Computed values

Calculations on RuTi<sub>2</sub>Zr (space group Immm) with r²SCAN yield a Zr 4d PDOS at E<sub>F</sub> (states/eV/Zr atom) of 0.70, a Ti 3d PDOS at E<sub>F</sub> (states/eV/Ti atom) of 1.27 and a Ru 4d PDOS at E<sub>F</sub> (states/eV/Ru atom) of 0.20. Calculations on MgPtAsO6 (space group P-31c) with r²SCAN yield a Pt 5d PDOS at E<sub>F</sub> (states/eV/Pt atom) of 0.87, an As 4s PDOS at E<sub>F</sub> (states/eV/As atom) of 0.010, an As 4p PDOS at E<sub>F</sub> (states/eV/As atom) of 0.016 and an O 2p PDOS at E<sub>F</sub> (states/eV/O atom) of 0.38. Calculations on YSc3 (space group Pmmn) with r²SCAN yield an Y 4d PDOS at E<sub>F</sub> (states/eV/Y atom) of 0.70 and a Sc 3d PDOS at E<sub>F</sub> (states/eV/Sc atom) of 0.80. With r²SCAN, we obtain for Al<sub>2</sub>Au<sub>2</sub>Sr (space group I4/mmm) a Sr 4d PDOS at E<sub>F</sub> (states/eV/Sr atom) of 0.62, an Au 5d PDOS at E<sub>F</sub> (states/eV/Au atom) of 0.097 and an Al 3p PDOS at E<sub>F</sub> (states/eV/Al atom) of 0.56. Calculations on Ag<sub>4</sub>Mg<sub>9</sub>Y<sub>11</sub> (space group Cmmm) with r²SCAN yield an Y 4d PDOS at E<sub>F</sub> (states/eV/Y atom) of 1.34 and an Ag 4d PDOS at E<sub>F</sub> (states/eV/Ag atom) of 0.040. Calculations on OsTc<sub>4</sub>Ta<sub>5</sub> (space group P4/mmm) with r²SCAN yield a Ta 5d PDOS at E<sub>F</sub> (states/eV/Ta atom) of 0.27, a Tc 4d PDOS at E<sub>F</sub> (states/eV/Tc atom) of 0.18 and an Os 5d PDOS at E<sub>F</sub> (states/eV/Os atom) of 0.30. With r²SCAN, we obtain for Pt<sub>2</sub>Sc<sub>3</sub>Si<sub>3</sub> (space group Cmcm) a Sc 3d PDOS at E<sub>F</sub> (states/eV/Sc atom) of 0.48, a Pt 5d PDOS at E<sub>F</sub> (states/eV/Pt atom) of 0.14 and a Si 3p PDOS at E<sub>F</sub> (states/eV/Si atom) of 0.16. With r²SCAN, we obtain for Mg4RhCu (space group P4/mmm) a Rh 4d PDOS at E<sub>F</sub> (states/eV/Rh atom) of 0.26 and a Cu 3d PDOS at E<sub>F</sub> (states/eV/Cu atom) of 0.044. Calculations on Ga<sub>3</sub>Ni<sub>4</sub>Ta (space group R-3m) with r²SCAN yield a Ta 5d PDOS at E<sub>F</sub> (states/eV/Ta atom) of 0.98, a Ni 3d PDOS at E<sub>F</sub> (states/eV/Ni atom) of 0.53, a Ga 4s PDOS at E<sub>F</sub> (states/eV/Ga atom) of 0.037 and a Ga 4p PDOS at E<sub>F</sub> (states/eV/Ga atom) of 0.26. Calculations on ZrHf<sub>2</sub>Mg<sub>2</sub> (space group I4/mmm) with r²SCAN yield a Hf 5d PDOS at E<sub>F</sub> (states/eV/Hf atom) of 0.94 and a Zr 4d PDOS at E<sub>F</sub> (states/eV/Zr atom) of 0.50. Calculations on InCa<sub>2</sub> (space group P6<sub>3</sub>/mmc) with r²SCAN yield a Ca 3d PDOS at E<sub>F</sub> (states/eV/Ca atom) of 0.82, an In 5s PDOS at E<sub>F</sub> (states/eV/In atom) of 0.011 and an In 5p PDOS at E<sub>F</sub> (states/eV/In atom) of 1.64. Calculations on HfVPt6 (space group P4/mmm) with r²SCAN yield a Hf 5d PDOS at E<sub>F</sub> (states/eV/Hf atom) of 0.11, a V 3d PDOS at E<sub>F</sub> (states/eV/V atom) of 0.92 and a Pt 5d PDOS at E<sub>F</sub> (states/eV/Pt atom) of 0.42. With r2SCAN+rVV10, we obtain for Sn<sub>4</sub>SbAsSe<sub>2</sub> (space group P2/m) a Sn 5s PDOS at E<sub>F</sub> (states/eV/Sn atom) of 0.25, a Sn 5p PDOS at E<sub>F</sub> (states/eV/Sn atom) of 0.25, a Sb 5s PDOS at E<sub>F</sub> (states/eV/Sb atom) of 0.019, a Sb 5p PDOS at E<sub>F</sub> (states/eV/Sb atom) of 0.71, an As 4s PDOS at E<sub>F</sub> (states/eV/As atom) of 0.024 and an As 4p PDOS at E<sub>F</sub> (states/eV/As atom) of 0.51. Calculations on TaNiB2 (space group Pnma) with r²SCAN yield a Ta 5d PDOS at E<sub>F</sub> (states/eV/Ta atom) of 0.28, a Ni 3d PDOS at E<sub>F</sub> (states/eV/Ni atom) of 0.36 and a B 2p PDOS at E<sub>F</sub> (states/eV/B atom) of 0.080. Calculations on IrRuMnSi (space group F-43m) with r²SCAN yield a Mn 3d PDOS at E<sub>F</sub> (states/eV/Mn atom) of 0.40, a Ru 4d PDOS at E<sub>F</sub> (states/eV/Ru atom) of 0.53, an Ir 5d PDOS at E<sub>F</sub> (states/eV/Ir atom) of 0.31 and a Si 3p PDOS at E<sub>F</sub> (states/eV/Si atom) of 0.086. Calculations on ZnCu<sub>3</sub>Te<sub>4</sub> (space group P-43m) with r²SCAN yield a Cu 3d PDOS at E<sub>F</sub> (states/eV/Cu atom) of 0.32, a Zn 3d PDOS at E<sub>F</sub> (states/eV/Zn atom) of 0.019, a Te 5s PDOS at E<sub>F</sub> (states/eV/Te atom) of 0.008 and a Te 5p PDOS at E<sub>F</sub> (states/eV/Te atom) of 0.79. Calculations on Al<sub>3</sub>PdRhNiZr<sub>3</sub> (space group P-6) with r²SCAN yield a Zr 4d PDOS at E<sub>F</sub> (states/eV/Zr atom) of 0.52, a Ni 3d PDOS at E<sub>F</sub> (states/eV/Ni atom) of 0.28, a Rh 4d PDOS at E<sub>F</sub> (states/eV/Rh atom) of 0.27, a Pd 4d PDOS at E<sub>F</sub> (states/eV/Pd atom) of 0.15 and an Al 3p PDOS at E<sub>F</sub> (states/eV/Al atom) of 0.26. With r²SCAN, we obtain for Fe<sub>8</sub>Mo<sub>3</sub>Ti (space group P3m1) a Ti 3d PDOS at E<sub>F</sub> (states/eV/Ti atom) of 0.77, a Mo 4d PDOS at E<sub>F</sub> (states/eV/Mo atom) of 0.97 and a Fe 3d PDOS at E<sub>F</sub> (states/eV/Fe atom) of 0.50. With r²SCAN, we obtain for Sc8MnGa2 (space group Immm) a Sc 3d PDOS at E<sub>F</sub> (states/eV/Sc atom) of 0.61, a Mn 3d PDOS at E<sub>F</sub> (states/eV/Mn atom) of 0.20, a Ga 4s PDOS at E<sub>F</sub> (states/eV/Ga atom) of 0.011 and a Ga 4p PDOS at E<sub>F</sub> (states/eV/Ga atom) of 0.15. With r²SCAN, we obtain for Ga<sub>3</sub>Hf<sub>5</sub>B (space group P6<sub>3</sub>/mcm) a Hf 5d PDOS at E<sub>F</sub> (states/eV/Hf atom) of 0.73, a Ga 4s PDOS at E<sub>F</sub> (states/eV/Ga atom) of 0.016, a Ga 4p PDOS at E<sub>F</sub> (states/eV/Ga atom) of 0.22 and a B 2p PDOS at E<sub>F</sub> (states/eV/B atom) of 0.17. Calculations on EuMn2Sb2 (europium manganese antimonide) (space group P-3m1) with r2SCAN+rVV10 yield a Eu 5d PDOS at E<sub>F</sub> (states/eV/Eu atom) of 0.12, a Eu 4f PDOS at E<sub>F</sub> (states/eV/Eu atom) of 0.21, a Mn 3d PDOS at E<sub>F</sub> (states/eV/Mn atom) of 0.082, a Sb 5s PDOS at E<sub>F</sub> (states/eV/Sb atom) of 0.001 and a Sb 5p PDOS at E<sub>F</sub> (states/eV/Sb atom) of 0.029. With r²SCAN, we obtain for Ir<sub>6</sub>Co<sub>5</sub>Cr (space group Immm) a Cr 3d PDOS at E<sub>F</sub> (states/eV/Cr atom) of 0.56, a Co 3d PDOS at E<sub>F</sub> (states/eV/Co atom) of 1.22 and an Ir 5d PDOS at E<sub>F</sub> (states/eV/Ir atom) of 0.83. Calculations on Zn<sub>3</sub>PdCa<sub>2</sub>Ge<sub>4</sub> (space group P-4m2) with r²SCAN yield a Ca 3d PDOS at E<sub>F</sub> (states/eV/Ca atom) of 0.26, a Pd 4d PDOS at E<sub>F</sub> (states/eV/Pd atom) of 0.40, a Zn 3d PDOS at E<sub>F</sub> (states/eV/Zn atom) of 0.017, a Ge 4s PDOS at E<sub>F</sub> (states/eV/Ge atom) of 0.049 and a Ge 4p PDOS at E<sub>F</sub> (states/eV/Ge atom) of 0.47. With r²SCAN, we obtain for Fe<sub>2</sub>MnTa<sub>3</sub> (space group Cmmm) a Ta 5d PDOS at E<sub>F</sub> (states/eV/Ta atom) of 0.48, a Mn 3d PDOS at E<sub>F</sub> (states/eV/Mn atom) of 0.37 and a Fe 3d PDOS at E<sub>F</sub> (states/eV/Fe atom) of 0.54. Calculations on CuRh<sub>2</sub>Ba<sub>2</sub> (space group Immm) with r²SCAN yield a Ba 5d PDOS at E<sub>F</sub> (states/eV/Ba atom) of 0.42, a Rh 4d PDOS at E<sub>F</sub> (states/eV/Rh atom) of 0.84 and a Cu 3d PDOS at E<sub>F</sub> (states/eV/Cu atom) of 0.40. Calculations on Cu<sub>2</sub>RhMn (space group P4/mmm) with r²SCAN yield a Mn 3d PDOS at E<sub>F</sub> (states/eV/Mn atom) of 0.24, a Rh 4d PDOS at E<sub>F</sub> (states/eV/Rh atom) of 0.61 and a Cu 3d PDOS at E<sub>F</sub> (states/eV/Cu atom) of 0.13. With r2SCAN+rVV10, we obtain for PdCoSb<sub>6</sub> (space group C2/m) a Co 3d PDOS at E<sub>F</sub> (states/eV/Co atom) of 0.86, a Pd 4d PDOS at E<sub>F</sub> (states/eV/Pd atom) of 0.35, a Sb 5s PDOS at E<sub>F</sub> (states/eV/Sb atom) of 0.080 and a Sb 5p PDOS at E<sub>F</sub> (states/eV/Sb atom) of 0.24. With r²SCAN, we obtain for La<sub>4</sub>CO<sub>2</sub>S (space group P2/m) a La 5d PDOS at E<sub>F</sub> (states/eV/La atom) of 0.50, a La 4f PDOS at E<sub>F</sub> (states/eV/La atom) of 0.094, a C 2p PDOS at E<sub>F</sub> (states/eV/C atom) of 0.13, an O 2p PDOS at E<sub>F</sub> (states/eV/O atom) of 0.050 and a S 3p PDOS at E<sub>F</sub> (states/eV/S atom) of 0.041. With r²SCAN, we obtain for La6Fe13Sn (space group I4/mcm) a La 5d PDOS at E<sub>F</sub> (states/eV/La atom) of 0.83, a La 4f PDOS at E<sub>F</sub> (states/eV/La atom) of 0.090, a Fe 3d PDOS at E<sub>F</sub> (states/eV/Fe atom) of 0.53, a Sn 5s PDOS at E<sub>F</sub> (states/eV/Sn atom) of 0.036 and a Sn 5p PDOS at E<sub>F</sub> (states/eV/Sn atom) of 0.29. With r²SCAN, we obtain for Cu<sub>3</sub>PdY<sub>2</sub>Ge<sub>4</sub> (space group P-4m2) an Y 4d PDOS at E<sub>F</sub> (states/eV/Y atom) of 0.46, a Pd 4d PDOS at E<sub>F</sub> (states/eV/Pd atom) of 0.28, a Cu 3d PDOS at E<sub>F</sub> (states/eV/Cu atom) of 0.11, a Ge 4s PDOS at E<sub>F</sub> (states/eV/Ge atom) of 0.045 and a Ge 4p PDOS at E<sub>F</sub> (states/eV/Ge atom) of 0.30. With r²SCAN, we obtain for Sc3ZnGa3Ge2 (space group P-62m) a Sc 3d PDOS at E<sub>F</sub> (states/eV/Sc atom) of 0.80, a Zn 3d PDOS at E<sub>F</sub> (states/eV/Zn atom) of 0.018, a Ga 4s PDOS at E<sub>F</sub> (states/eV/Ga atom) of 0.033, a Ga 4p PDOS at E<sub>F</sub> (states/eV/Ga atom) of 0.16, a Ge 4s PDOS at E<sub>F</sub> (states/eV/Ge atom) of 0.010 and a Ge 4p PDOS at E<sub>F</sub> (states/eV/Ge atom) of 0.16. With r2SCAN+rVV10, we obtain for Sc5Sb4Te (space group I4/m) a Sc 3d PDOS at E<sub>F</sub> (states/eV/Sc atom) of 0.42, a Sb 5s PDOS at E<sub>F</sub> (states/eV/Sb atom) of 0.002, a Sb 5p PDOS at E<sub>F</sub> (states/eV/Sb atom) of 0.064, a Te 5s PDOS at E<sub>F</sub> (states/eV/Te atom) of 0.002 and a Te 5p PDOS at E<sub>F</sub> (states/eV/Te atom) of 0.044.